DFT results

half-Heusler TaFeSb (F4̄3m, cubic), (110) surface, d_slab = 8.3 Å
functional: r2SCAN meta-GGA
surface energy γ: 2.2 J/m²

hexagonal CdS, (101̄0) surface, d_slab = 10.9 Å
functional: DFT (PBE)
surface energy γ: 0.3 J/m²

geikielite (MgTiO3) (R-3), (0001) surface, 18.5 Å film
functional: r²SCAN+rVV10
surface energy γ: 1.4 J/m²

CoAuAs₂S₂ (P2₁, monoclinic), (100) surface, d_slab = 17.6 Å
functional: DFT (PBEsol)
remark: doubtful: it includes the strain energy of another functional's geometry
surface energy γ: 0.8 J/m²

BAlN2 (P3m1), (11-20) surface, 8.6 Å film
functional: MS2
remark: doubtful: it includes the strain energy of another functional's geometry
surface energy γ: 1.1 J/m²

antifluorite Mg2Sn (Fm-3m), (110) surface, 7.1 Å film
functional: PET-OMAD-S (machine-learned potential)
surface energy γ: 0.7 J/m²

Sn₂PbSi (R3m, rhombohedral), (112̄0) surface, d_slab = 4.5 Å
functional: PET-OMat-S (machine-learned potential)
surface energy γ: 0.4 J/m²

CdZn₄Se₅ (R3m, rhombohedral), (112̄0) surface, d_slab = 4.1 Å
functional: r2SCAN meta-GGA
remark: doubtful: it includes the strain energy of another functional's geometry
surface energy γ: 0.3 J/m²

M'-YTaO4 (P2/c), (010) surface, 16.6 Å film
functional: DFT (PBE)
surface energy γ: 0.6 J/m²

Zn3STe2 (P3m1), (11-20) surface, 8.3 Å film
functional: DFT (PBEsol)
surface energy γ: 0.3 J/m²

Ga₂AsBi (R3m, rhombohedral), (112̄0) surface, d_slab = 4.2 Å
functional: PET-OMat-S (machine-learned potential)
surface energy γ: 0.3 J/m²

ThRu₂Ge₂ (I4/mmm, tetragonal), (100) surface, d_slab = 8.5 Å
functional: r2SCAN meta-GGA
surface energy γ: 1.9 J/m²

MgZn4SSe4 (R3m), (11-20) surface, 8.0 Å film
functional: PET-OMat-S+D3(BJ) (machine-learned potential)
surface energy γ: 0.6 J/m²

WAs₂ (C2/m, monoclinic), (100) surface, d_slab = 16.0 Å
functional: WC
remark: doubtful: it includes the strain energy of another functional's geometry
surface energy γ: 1.4 J/m²

Pb2SnS2Se (P3m1), (11-20) surface, 8.5 Å film
functional: WC
remark: doubtful: it includes the strain energy of another functional's geometry
surface energy γ: 0.4 J/m²

ZrTiSi2 (Pmn21), (100) surface, 7.5 Å film
functional: WC
remark: doubtful: it includes the strain energy of another functional's geometry
surface energy γ: 2.1 J/m²

Ni₂In₃ (P3̄m1, trigonal), (0001) surface, d_slab = 21.5 Å
functional: DFT (PBE)
surface energy γ: 1.0 J/m²

Ni₄GeSi (Pmn2₁, orthorhombic), (100) surface, d_slab = 3.7 Å
functional: DFT-LDA
remark: doubtful: it includes the strain energy of another functional's geometry
surface energy γ: 2.3 J/m²

ε-Ag₃Sn (Pmmn, orthorhombic), (100) surface, d_slab = 4.8 Å
functional: PET-OMat-S (machine-learned potential)
surface energy γ: 0.5 J/m²

zinc-blende GaN (F-43m), (110) surface, 6.4 Å film
functional: DFT (PBEsol)
surface energy γ: 1.9 J/m²

ilmenite-type ZnGeO3 (R-3), (11-20) surface, 10.0 Å film
functional: MACE-MPA-0 (machine-learned potential)
surface energy γ: 1.0 J/m²

Sr₂Ca₂Bi₂O (Imm2, orthorhombic), (100) surface, d_slab = 7.2 Å
functional: r2SCAN meta-GGA
surface energy γ: 0.8 J/m²

beta-Si₃N₄ (P6₃/m, hexagonal), (0001) surface, d_slab = 7.3 Å
functional: PET-MAD-S 1.6+D3(BJ) (machine-learned potential)
surface energy γ: 3.2 J/m²
lab value: Si3N4 (phase not stated): mean surface energy 1.8 J/m² (powder, clean, not oxidised)

NaAlSi (P4/nmm, tetragonal), (100) surface, d_slab = 16.4 Å
functional: PET-MAD-S 1.6 (machine-learned potential)
surface energy γ: 0.7 J/m²